First-principles data

HSE predicts that interstitial H near the interface of monoclinic HfO2(001) on amorphous SiO2 (6.3 Å into the amorphous SiO2 from interface 1, bonded to 1 O at charge +1, bonded to 1 Si at charge -1) (remark: one site in one model; its depth differs with its charge; this method missed its lab check) has a height of the +1/-1 charge-state transition level above the valence band maximum of monoclinic HfO₂ of 3.94 eV, a depth of the (+1/-1) transition level below the m-HfO₂ conduction-band edge of 1.74 eV, an Et − Ev (+1/-1), a-SiO₂ of 4.49 eV and a depth of the (+1/-1) defect level below the conduction band edge of amorphous SiO₂ of 2.98 eV.